Calculated properties

(0001) LaF$_3$, ligand transfer F* + AlCl(CH3)2 → Cl* + AlF(CH3)2, which hands Cl to a top La atom (originally bonded to 9 F; already with 2 Cl in place of as many F), 1.33 nm^2 surface supercell
functional: r²SCAN+rVV10
Cl-La distance of the newly formed bond in the product: 3.09 angstrom